Computed values

compound	system	functional	remark	maximum Cu recoil energy in the slab [eV]
clean (111)-oriented copper surface	one impact of a neutral 5 eV H atom, incident along the normal, on a line that passes 0.71 Å from Cu at the top and 1.90 Å from Cu at the top, slab at 0 K	r2SCAN molecular dynamics	the total energy wasn't well conserved; one trajectory, not a mean; leaves out the loss to the electrons, which may be larger	0.17